Calculated properties

clean W(110) surface, reaction WCl5 → WCl4* + Cl* at a full inhibitor layer of (dimethylamino)trimethylsilane (bound by SiMe3(NMe2) → SiC5H14N* + ½ H2; 2.0 per nm²), less one molecule per cell,, 1.48 nm² slab cell, gas phase at 10 Pa / transition-state theory on r2SCAN+rVV10 (remark: not checked against measurements; from a constrained structure, not a true saddle; other bonds change too; the product can fall back, so it assumes a further step that takes 1 s; with estimated vibrations) / log10 of the net turnover frequency in s⁻¹ at 250 °C, neglecting competing reactions 4.0 / log10 of the net turnover frequency in s⁻¹ at 400 °C, neglecting competing reactions 3.6 / log10 of the net turnover frequency in s⁻¹ at 550 °C, neglecting competing reactions 3.1
clean Mo(110) surface, reaction MoO2Cl2 → MoO2Cl* + Cl* at a full inhibitor layer of acetic acid (bound by AcOH → C2H3O* + O* + ½ H2; 3.9 per nm²), less one molecule per cell,, 1.54 nm² slab cell, gas phase at 10 Pa / transition-state theory on optB88-vdW//r2SCAN+rVV10 (remark: not checked against measurements; the product can fall back, so it assumes a further step that takes 1 s; with estimated vibrations) / log10 of the net turnover frequency in s⁻¹ at 250 °C, neglecting competing reactions 4.2 / log10 of the net turnover frequency in s⁻¹ at 400 °C, neglecting competing reactions 4.0 / log10 of the net turnover frequency in s⁻¹ at 550 °C, neglecting competing reactions 3.0
amorphous HfO2 with 6.7 OH per nm², reaction HfCl4 → HfCl3* + Cl* at a full inhibitor layer of hexanethiol (bound by HexSH + OH* → C6H13S* + H2O; 4.2 per nm²), less one molecule per cell,, 1.19 nm² cell, gas at 10 Pa / transition-state theory on HSE06-D3(BJ)//r2SCAN+rVV10 (remark: not checked against measurements; an unconfirmed saddle; one patch of a glass that a learned potential made; the product can fall back, so it assumes a further step that takes 1 s; with estimated vibrations) / log10 of the net turnover frequency in s⁻¹ at 150 °C, neglecting competing reactions -8.1 / log10 of the net turnover frequency in s⁻¹ at 250 °C, neglecting competing reactions -6.5 / log10 of the net turnover frequency in s⁻¹ at 350 °C, neglecting competing reactions -5.4
methylated amorphous SiO2 (a model of SiOCH), with 2.8 Si-CH3 and 1.4 OH per nm², reaction O-H* + SiH3Me → O-SiH2Me* + H2 (SiH3Me = methylsilane), 1.45 nm² cell, gas at 10 Pa / transition-state theory on optB88-vdW//r2SCAN+rVV10 (remark: r2SCAN+rVV10 missed its lab check on sticking probabilities; one patch of a glass that a learned potential made; the slab may have a lower form) / log10 of the net turnover frequency in s⁻¹ at 150 °C, neglecting competing reactions -12.4 / log10 of the net turnover frequency in s⁻¹ at 250 °C, neglecting competing reactions -9.9 / log10 of the net turnover frequency in s⁻¹ at 350 °C, neglecting competing reactions -8.2 / log10 of the net turnover frequency in s⁻¹ at 450 °C, neglecting competing reactions -7.0